Computed values

r2SCAN run on monoclinic Ba3Ir4Zn2 [C2/m, no. 12] finished: density of states at the Fermi level = 0.60 per eV per atom
r²SCAN+rVV10 run on tetragonal YMgSb [I4/mmm, no. 139] finished: mean imaginary dielectric constant ε₂ due to interband transitions at wavelengths of 800 to 2500 nm = 17
r²SCAN+rVV10 run on triclinic C22H14O3 [P-1, no. 2] finished: splitting of the top two valence bands = 0.00 eV
r2SCAN run on LaNiSn3 [Pmn21] finished: average volume per atom = 24.3 Å3/atom
r2SCAN run on monoclinic CaPd3Bi2 [C2/m, no. 12] finished: calculated bandgap energy = 0.00 eV
r²SCAN+U run on trigonal RbNiRhF6 [P312, no. 149] finished: shortest Rh–F bond length = 1.99 Å, shortest Ni–F bond length = 2.02 Å, shortest Rb–F bond length = 2.78 Å
r2SCAN run on orthorhombic MgNi6Ga6 [Immm, no. 71] finished: magnetization = 0.043 T, degree of spin polarisation at the Fermi energy = 20 %
r2SCAN run on orthorhombic NdPtGa [Pnma, no. 62] (remark: metallic, and in good metals electrons carry most of the heat) finished: K/G = 3.75, longitudinal wave speed cL = 3.70 km s⁻¹, vt = 1.64 km s⁻¹, mean acoustic wave velocity = 1.85 km s⁻¹, T_Debye = 200 K, κ_min = 0.51 W/m·K
r2SCAN run on tetragonal LaIr2B2N [I4/mmm, no. 139] finished: CIELAB lightness L* = 71, CIELAB red-green coordinate a* = 2, b* = -3, chroma (C*ab) = 4
r²SCAN+rVV10 run on triclinic C18H18N4O8S2Zn [P-1, no. 2] finished: 11 component of the elastic stiffness tensor in Voigt notation = 35.1 GPa, 12 component of the elastic stiffness tensor in Voigt notation = 9.8 GPa, 13 component of the elastic stiffness tensor in Voigt notation = 22.2 GPa, 22 component of the elastic stiffness tensor in Voigt notation = 29.0 GPa, 23 component of the elastic stiffness tensor in Voigt notation = 19.0 GPa, 33 component of the elastic stiffness tensor in Voigt notation = 126 GPa
r²SCAN+rVV10 run on Ba8RhPt3 [R-3m] finished: ρλ along the worst axis = 45.6 ×10⁻¹⁶ Ω m²
r²SCAN shifted to the HSE06 gap with spin–orbit coupling run on orthorhombic Ra2PbF6 [Immm, no. 71] finished: a-axis refractive index at 589 nm = 1.65, refractive index along the b axis at 589 nm = 1.64, index of refraction for c-polarized light (589 nm) = 1.65